DFT results

| compound | system | method | remark | ΔEB(Al 2p3/2) relative to the substrate line [eV] |
|---|---|---|---|---|
| bare, unpassivated (0001) surface of the α polymorph of Al2O3 | surface Al atom (bonded to 3 O, and to F of the adsorbate; 0.3 Å above the adsorbate-free surface's top heavy atom) beside intact adsorbed XeF2, adsorption density 0.73 nm⁻² | HSE06 ΔSCF on r²SCAN+rVV10 geometries | its lab check passed, but had no case like this; at best metastable, as a reacted form is lower | -0.09 |